Relaxed structures from a DFT study of Ge on As's site at the Ga core of the 30° Shockley partial in GaAs (F-43m)

They can include metastable forms and reference structures, such as a clean host or a free molecule. Learned potentials proposed many of the starting structures, and made any amorphous part.

The defect in the dipole's cell (As287Ga288Ge, charge +1), relaxed in r2SCAN:
576
Lattice="21.4436 -19.6645 0.9696 20.3312 19.6645 -0.8532 0 0 16.0337" pbc="T T T"
As 12.498 9.394 -0.353
Ga 28.722 10.222 -0.29
As 17.197 6.13 -0.182
Ga 26.448 6.949 -0.192
As 19.487 9.395 -0.167
As 26.424 9.395 -0.207
Ga 14.827 10.214 -0.237
Ga 21.802 10.208 -0.158
As 14.852 12.678 -0.22
Ga 24.112 13.479 -0.155
As 21.912 2.849 -0.062
Ga 17.264 3.68 -0.114
Ga 24.211 3.672 -0.081
As 24.149 6.123 -0.145
Ga 19.515 6.942 -0.148
As 21.803 12.663 -0.13
Ga 17.183 13.486 -0.143
As 17.251 15.944 -0.065
As 24.136 15.933 -0.084
Ga 19.58 16.777 -0.033
As 12.973 -0.458 0.143
Ga 15.22 0.412 0.057
Ga 22.037 0.398 0.055
Ga 12.99 -2.917 0.287
Ga 26.841 -2.879 0.264
As 29.296 -6.946 0.407
As 31.639 -3.608 0.439
Ga 10.73 -6.303 0.467
Ga 31.631 -6.093 0.502
As 10.759 -3.895 0.474
As 8.394 -7.01 0.591
Ga 6.099 -2.901 0.715
Ga 33.996 -2.827 0.838
As 6.137 -0.428 0.851
Ga 3.899 0.442 0.954
As 41.203 -0.421 1.077
Ga 38.911 0.417 1.13
As 34.142 -0.367 1.233
As 4.221 2.883 1.196
Ga 6.583 3.685 1.263
As 6.638 6.141 1.367
Ga 34.485 3.767 1.501
As 34.528 6.203 1.533
Ga 8.984 6.924 1.558
Ga 11.332 10.241 1.623
As 11.43 2.806 1.684
As 32.189 3.004 1.689
As 13.693 6.122 1.725
Ga 29.894 7.019 1.692
As 29.889 9.451 1.699
As 9.581 -0.622 1.762
Ga 13.747 3.669 1.801
As 27.613 6.15 1.806
Ga 16.019 6.942 1.806
As 16.002 9.399 1.779
As 22.96 9.391 1.843
Ga 18.325 10.211 1.835
Ga 25.266 10.208 1.807
As 25.261 12.657 1.832
As 18.437 2.855 1.916
As 25.373 2.856 1.931
Ga 20.746 3.671 1.93
Ga 27.657 3.699 1.886
As 20.68 6.123 1.866
Ga 22.989 6.939 1.86
As 18.34 12.668 1.863
Ga 20.658 13.487 1.885
Ga 23.025 16.774 1.949
As 30.034 -0.418 2.008
As 20.71 15.943 1.962
As 16.287 -0.416 2.117
As 23.208 -0.424 2.072
Ga 11.767 0.394 2.076
Ga 18.586 0.408 2.077
Ga 25.498 0.404 2.052
As 18.73 -16.787 2.194
Ga 21.045 -15.955 2.164
As 21.108 -13.501 2.244
As 21.039 -3.687 2.199
Ga 16.414 -2.867 2.218
Ga 23.348 -2.876 2.209
Ga 16.503 -12.658 2.307
Ga 23.43 -12.684 2.257
As 16.504 -10.212 2.331
As 23.452 -10.229 2.289
Ga 18.815 -9.401 2.289
Ga 25.778 -9.419 2.334
As 18.791 -6.951 2.274
As 25.768 -6.962 2.312
Ga 21.104 -6.14 2.261
As 14.12 -3.701 2.306
As 28.048 -3.688 2.303
Ga 14.159 -6.153 2.351
Ga 28.096 -6.147 2.384
Ga 9.556 -3.009 2.405
Ga 30.37 -2.845 2.352
Ga 32.163 0.655 2.369
As 30.451 -10.265 2.487
Ga 11.875 -9.429 2.467
As 11.863 -6.99 2.494
As 32.796 -6.948 2.544
Ga 7.233 -6.201 2.61
Ga 35.135 -6.159 2.745
As 7.251 -3.757 2.664
Ga 7.488 0.413 2.742
As 35.193 -3.696 2.821
Ga 37.546 -2.895 2.917
As 2.829 -0.425 2.961
Ga 0.546 0.422 3.011
As 37.781 -0.437 3.119
Ga 35.503 0.376 3.192
As 7.796 2.824 3.256
As 35.619 2.862 3.441
Ga 10.172 3.582 3.609
As 10.165 6.066 3.596
Ga 33.378 7.005 3.556
Ga 31.075 3.858 3.701
As 31.051 6.27 3.685
Ga 12.495 6.922 3.702
As 12.497 9.395 3.653
Ga 28.73 10.236 3.723
As 14.932 2.849 3.849
As 17.192 6.124 3.828
Ga 26.454 6.961 3.813
As 19.489 9.394 3.842
As 26.428 9.409 3.802
Ga 14.828 10.21 3.771
As 14.851 12.673 3.791
As 21.917 2.853 3.948
As 28.839 2.866 3.861
Ga 17.256 3.67 3.9
Ga 24.214 3.676 3.927
As 24.155 6.128 3.865
Ga 19.511 6.939 3.862
Ga 21.805 10.212 3.851
As 21.815 12.668 3.879
Ga 17.18 13.481 3.87
Ga 24.128 13.49 3.854
As 24.18 15.948 3.923
Ga 28.914 0.386 4.029
As 17.239 15.939 3.952
Ga 19.565 16.771 3.98
As 19.771 -0.418 4.078
As 26.634 -0.427 4.086
Ga 15.064 0.407 4.09
Ga 22.064 0.404 4.068
As 22.186 -16.783 4.159
Ga 17.583 -15.954 4.215
Ga 24.516 -15.953 4.176
As 17.579 -3.689 4.221
As 24.531 -3.695 4.232
Ga 19.88 -2.869 4.194
As 12.738 -0.436 4.199
As 17.644 -13.498 4.289
As 24.587 -13.499 4.264
Ga 19.956 -12.678 4.257
Ga 26.92 -12.687 4.331
As 19.969 -10.223 4.289
Ga 15.353 -9.403 4.348
Ga 22.287 -9.41 4.289
As 15.33 -6.958 4.339
As 22.269 -6.956 4.274
Ga 17.635 -6.139 4.28
Ga 24.591 -6.149 4.301
Ga 12.943 -2.883 4.299
Ga 26.849 -2.877 4.272
As 13.051 -10.229 4.435
As 26.953 -10.226 4.353
As 29.3 -6.941 4.415
As 31.659 -3.593 4.416
Ga 29.289 -9.415 4.464
Ga 10.67 -6.134 4.485
Ga 31.632 -6.082 4.508
As 10.638 -3.657 4.498
As 8.383 -6.985 4.604
Ga 6.169 -2.904 4.718
Ga 34.041 -2.864 4.83
As 6.408 -0.441 4.813
Ga 4.08 0.416 4.931
Ga 32.257 0.651 4.869
As 41.163 -0.428 5.106
As 34.385 -0.437 5.219
Ga 38.887 0.419 5.161
As 4.247 2.871 5.196
Ga 6.597 3.675 5.256
As 6.648 6.135 5.364
Ga 34.518 3.771 5.461
As 34.541 6.207 5.532
As 32.239 2.981 5.637
Ga 8.989 6.924 5.56
Ga 11.331 10.243 5.629
As 11.388 2.781 5.715
As 13.681 6.104 5.735
Ga 29.895 7.02 5.707
As 29.889 9.452 5.715
Ga 13.727 3.644 5.817
Ga 27.664 3.695 5.838
As 27.615 6.148 5.808
Ga 16.01 6.932 5.815
As 15.998 9.391 5.788
Ga 18.323 10.206 5.843
Ga 25.264 10.204 5.817
As 25.255 12.652 5.848
As 18.44 2.857 5.924
As 25.378 2.856 5.936
Ga 20.748 3.673 5.938
As 20.68 6.124 5.875
Ga 22.989 6.939 5.866
As 22.958 9.39 5.853
As 18.341 12.664 5.871
Ga 20.66 13.486 5.891
Ga 23.032 16.781 5.944
As 30.259 -0.354 5.993
As 20.717 15.943 5.963
As 16.308 -0.421 6.067
As 23.212 -0.422 6.099
Ga 18.599 0.408 6.054
Ga 25.504 0.403 6.079
As 18.725 -16.784 6.199
Ga 21.041 -15.951 6.173
As 21.044 -3.685 6.212
Ga 16.414 -2.872 6.213
Ga 23.356 -2.875 6.217
As 21.107 -13.497 6.253
Ga 16.513 -12.654 6.308
Ga 23.428 -12.675 6.267
As 16.509 -10.208 6.343
As 23.455 -10.22 6.297
Ga 18.819 -9.398 6.299
Ga 25.783 -9.409 6.345
As 18.792 -6.948 6.288
As 25.78 -6.95 6.32
Ga 14.163 -6.156 6.344
Ga 21.106 -6.138 6.273
As 14.121 -3.706 6.285
As 28.079 -3.665 6.303
Ga 30.407 -2.802 6.336
Ga 11.627 0.381 6.272
Ga 11.876 -9.432 6.436
As 11.865 -6.994 6.434
Ga 28.112 -6.13 6.394
As 30.453 -10.265 6.494
As 32.792 -6.944 6.551
Ga 7.226 -6.212 6.636
Ga 9.523 -3.007 6.625
As 7.225 -3.774 6.714
Ga 35.135 -6.172 6.761
As 35.19 -3.711 6.842
Ga 37.538 -2.895 6.937
As 2.859 -0.416 6.91
Ga 7.346 0.434 6.942
Ga 0.568 0.422 6.985
As 37.756 -0.432 7.163
Ga 35.495 0.451 7.215
As 9.513 -0.615 7.254
As 7.758 2.851 7.284
As 35.626 2.904 7.44
Ga 33.38 7.018 7.549
Ga 10.149 3.599 7.631
Ga 31.072 3.772 7.642
As 10.156 6.076 7.607
As 31.075 6.209 7.678
Ga 12.492 6.922 7.708
As 12.498 9.391 7.655
Ga 28.722 10.222 7.736
As 17.195 6.132 7.837
Ga 26.45 6.947 7.817
As 26.424 9.394 7.811
Ga 14.828 10.208 7.781
As 14.854 12.67 7.805
As 14.951 2.849 7.856
As 28.82 2.897 7.855
Ga 17.262 3.682 7.905
Ga 24.214 3.673 7.929
As 24.15 6.124 7.873
Ga 19.513 6.943 7.87
As 19.486 9.395 7.853
Ga 21.801 10.21 7.86
As 21.803 12.663 7.89
Ga 17.183 13.482 7.877
Ga 24.112 13.48 7.865
As 24.136 15.933 7.936
Ga 29.021 0.457 7.961
As 21.915 2.851 7.956
As 17.255 15.942 7.957
Ga 19.583 16.775 7.986
As 19.737 -0.415 8.093
As 26.731 -0.418 8.073
Ga 15.217 0.412 8.074
Ga 22.041 0.399 8.082
As 22.191 -16.783 8.162
Ga 24.523 -15.956 8.176
Ga 17.604 -15.945 8.225
As 17.567 -3.682 8.231
As 24.549 -3.684 8.235
Ga 19.872 -2.866 8.202
As 12.971 -0.458 8.161
As 17.649 -13.492 8.297
As 24.589 -13.501 8.265
Ga 19.962 -12.674 8.267
Ga 26.925 -12.698 8.333
As 19.975 -10.22 8.297
Ga 22.293 -9.405 8.299
As 15.317 -6.952 8.35
As 22.279 -6.951 8.281
Ga 17.625 -6.134 8.29
Ga 24.601 -6.14 8.309
Ga 12.99 -2.917 8.305
Ga 26.874 -2.876 8.277
As 13.032 -10.204 8.44
As 26.954 -10.234 8.36
Ga 15.344 -9.4 8.354
As 29.297 -6.944 8.427
As 31.624 -3.602 8.416
Ga 29.288 -9.419 8.474
Ga 10.73 -6.302 8.486
Ga 31.63 -6.093 8.526
As 10.758 -3.895 8.492
As 8.393 -7.01 8.614
Ga 6.099 -2.9 8.733
Ga 33.991 -2.913 8.84
As 6.136 -0.428 8.872
Ga 3.897 0.441 8.977
As 41.205 -0.424 9.113
As 34.279 -0.434 9.167
Ga 38.916 0.417 9.173
As 4.218 2.882 9.215
Ga 6.581 3.684 9.28
As 6.637 6.139 9.385
Ga 34.547 3.788 9.471
As 34.538 6.217 9.532
Ga 32.206 0.658 9.597
Ga 8.983 6.924 9.575
Ga 11.333 10.237 9.631
As 11.429 2.807 9.701
As 32.231 3.042 9.674
As 13.69 6.125 9.741
Ga 29.91 6.991 9.7
As 29.896 9.43 9.718
As 9.582 -0.622 9.779
Ga 13.746 3.672 9.818
As 27.619 6.148 9.816
Ga 16.016 6.944 9.825
As 15.999 9.4 9.801
Ga 25.265 10.207 9.823
As 25.261 12.656 9.85
As 18.435 2.856 9.933
As 25.379 2.853 9.94
Ga 20.745 3.673 9.945
Ga 27.658 3.701 9.859
As 20.678 6.124 9.883
Ga 22.987 6.94 9.875
As 22.959 9.391 9.86
Ga 18.322 10.212 9.853
As 18.337 12.669 9.885
Ga 20.656 13.486 9.904
As 20.708 15.942 9.984
Ga 23.024 16.774 9.969
As 16.283 -0.416 10.134
As 23.243 -0.421 10.086
As 30.13 -0.421 10.054
Ga 11.767 0.396 10.093
Ga 18.581 0.408 10.094
Ga 25.547 0.402 10.059
As 18.733 -16.784 10.211
Ga 21.05 -15.953 10.183
As 21.052 -3.683 10.213
Ga 16.413 -2.868 10.236
Ga 23.367 -2.874 10.22
As 21.11 -13.499 10.262
Ga 16.518 -12.653 10.315
Ga 23.432 -12.681 10.275
As 16.509 -10.208 10.345
As 23.455 -10.225 10.305
Ga 18.82 -9.397 10.304
As 25.779 -6.953 10.328
As 18.796 -6.947 10.29
Ga 21.109 -6.135 10.277
As 14.119 -3.703 10.324
As 28.084 -3.669 10.306
Ga 25.781 -9.413 10.352
Ga 14.159 -6.155 10.367
Ga 28.109 -6.135 10.411
Ga 9.556 -3.009 10.422
Ga 30.445 -2.884 10.427
As 30.45 -10.268 10.506
Ga 11.877 -9.435 10.48
As 11.863 -6.995 10.511
As 32.787 -6.964 10.564
Ga 7.232 -6.2 10.63
As 7.251 -3.756 10.683
Ga 35.12 -6.162 10.764
Ga 7.491 0.413 10.759
As 35.186 -3.696 10.854
Ga 37.527 -2.901 10.929
As 2.826 -0.426 10.986
Ga 0.543 0.421 11.043
As 37.71 -0.428 11.145
Ga 35.446 0.471 11.216
As 7.796 2.824 11.273
As 35.619 2.918 11.459
Ga 10.171 3.584 11.626
As 10.165 6.067 11.613
Ga 33.39 6.993 11.568
Ga 31.038 3.793 11.709
As 31.072 6.218 11.698
Ga 12.494 6.926 11.72
As 12.493 9.397 11.67
Ga 28.734 10.228 11.735
As 17.19 6.124 11.845
Ga 26.454 6.957 11.825
As 26.43 9.405 11.817
Ga 14.821 10.219 11.791
As 14.839 12.683 11.815
As 14.93 2.851 11.865
As 28.8 2.892 11.88
Ga 17.254 3.671 11.916
Ga 24.215 3.676 11.936
As 24.155 6.128 11.878
Ga 19.509 6.94 11.879
As 19.488 9.394 11.86
Ga 21.803 10.211 11.868
As 21.814 12.668 11.896
Ga 17.169 13.488 11.887
Ga 24.127 13.489 11.871
As 24.18 15.947 11.94
Ga 28.965 0.455 12.049
As 21.918 2.852 11.959
As 17.226 15.948 11.969
Ga 19.555 16.772 11.997
As 19.774 -0.419 12.087
As 26.694 -0.43 12.098
Ga 15.061 0.408 12.107
Ga 22.068 0.402 12.071
As 22.183 -16.784 12.181
Ga 24.514 -15.954 12.195
Ga 17.607 -15.942 12.234
As 17.581 -3.69 12.236
As 24.547 -3.688 12.246
Ga 19.884 -2.87 12.207
As 12.735 -0.437 12.215
As 17.645 -13.489 12.308
As 24.582 -13.502 12.282
Ga 19.961 -12.673 12.275
Ga 26.915 -12.693 12.348
As 19.971 -10.219 12.306
Ga 22.29 -9.406 12.306
As 22.274 -6.952 12.29
Ga 17.635 -6.141 12.296
Ga 24.597 -6.145 12.317
Ga 12.942 -2.884 12.316
Ga 26.877 -2.89 12.284
As 13.05 -10.24 12.449
As 26.946 -10.235 12.37
Ga 15.353 -9.409 12.363
As 15.33 -6.963 12.355
As 29.304 -6.957 12.433
Ge 31.642 -3.616 12.45
Ga 29.277 -9.418 12.481
Ga 10.671 -6.138 12.502
Ga 31.628 -6.053 12.525
As 10.638 -3.661 12.515
As 8.384 -6.991 12.619
Ga 6.168 -2.903 12.735
As 6.411 -0.44 12.83
Ga 33.944 -2.903 12.851
Ga 4.085 0.416 12.948
As 41.127 -0.424 13.124
As 34.278 -0.423 13.201
Ga 38.838 0.421 13.189
As 4.249 2.871 13.213
Ga 6.598 3.675 13.274
As 6.648 6.134 13.381
Ga 34.536 3.783 13.509
As 34.535 6.214 13.561
Ga 8.988 6.926 13.577
Ga 32.2 0.652 13.68
As 11.388 2.783 13.731
As 32.219 3.041 13.71
Ga 29.902 6.999 13.722
As 29.893 9.436 13.723
Ga 11.333 10.245 13.654
Ga 13.726 3.647 13.835
As 13.679 6.108 13.754
As 27.611 6.153 13.826
Ga 16.008 6.935 13.832
As 15.996 9.394 13.804
Ga 25.264 10.202 13.832
As 18.441 2.855 13.938
As 25.366 2.854 13.949
Ga 27.642 3.708 13.89
As 20.681 6.123 13.889
Ga 22.989 6.937 13.882
As 22.958 9.388 13.868
Ga 18.32 10.209 13.859
As 25.256 12.649 13.863
As 18.338 12.667 13.885
Ga 20.658 13.486 13.906
Ga 20.749 3.671 13.951
As 20.713 15.944 13.978
Ga 23.029 16.781 13.959
As 16.308 -0.422 14.08
As 23.209 -0.425 14.098
As 30.113 -0.419 14.105
Ga 18.599 0.407 14.064
Ga 25.5 0.401 14.075
As 18.716 -16.784 14.226
Ga 21.037 -15.952 14.194
As 21.045 -3.687 14.226
Ga 16.415 -2.873 14.228
Ga 23.358 -2.877 14.229
As 21.102 -13.498 14.272
Ga 16.514 -12.655 14.332
Ga 23.424 -12.677 14.285
As 23.45 -10.223 14.314
Ga 18.818 -9.4 14.316
As 25.775 -6.956 14.338
As 18.791 -6.949 14.304
Ga 21.105 -6.139 14.288
As 14.122 -3.708 14.301
As 28.056 -3.674 14.343
Ga 11.63 0.384 14.289
As 16.506 -10.209 14.361
Ga 25.778 -9.413 14.361
As 11.866 -7.001 14.45
Ga 14.163 -6.159 14.36
Ga 28.106 -6.139 14.403
Ga 30.411 -2.899 14.363
As 30.453 -10.266 14.509
Ga 11.877 -9.44 14.454
As 32.787 -6.956 14.565
Ga 7.227 -6.213 14.648
Ga 9.524 -3.007 14.64
As 7.226 -3.774 14.728
Ga 35.114 -6.145 14.782
As 35.171 -3.675 14.863
As 2.857 -0.416 14.92
Ga 37.515 -2.89 14.957
Ga 0.565 0.422 14.99
Ga 7.351 0.434 14.959
As 37.67 -0.42 15.18
As 9.518 -0.615 15.27
Ga 35.385 0.466 15.302
As 7.76 2.851 15.301
As 35.604 2.914 15.495
Ga 10.151 3.601 15.648
As 10.157 6.078 15.624
Ga 33.372 7.014 15.59
As 31.061 6.219 15.71
Ga 12.492 6.924 15.731
Ga 31.039 3.786 15.758
As 14.952 2.849 15.872
As 28.788 2.901 15.894
As 19.734 -0.417 16.104
As 26.652 -0.425 16.094
Ga 28.914 0.46 16.051
As 22.191 -16.784 16.178
Ga 24.523 -15.956 16.192
As 17.565 -3.684 16.246
Ga 19.871 -2.867 16.216
Ga 17.59 -15.946 16.252
As 17.641 -13.493 16.322
As 24.588 -13.502 16.281
Ga 19.956 -12.677 16.286
Ga 26.924 -12.698 16.349
As 19.97 -10.223 16.316
Ga 22.288 -9.41 16.316
As 22.271 -6.957 16.299
Ga 17.624 -6.136 16.306
Ga 24.592 -6.148 16.325
As 24.526 -3.693 16.26
As 26.953 -10.235 16.375
Ga 15.341 -9.402 16.375
As 15.315 -6.953 16.367
As 13.029 -10.207 16.462
Ga 29.287 -9.419 16.486
